Task: estimate the r2SCAN result for monoclinic C<sub>16</sub>H<sub>28</sub>CuN<sub>2</sub>O<sub>2</sub> (C2/c).
Answer: net magnetization 0.02 μ_B/atom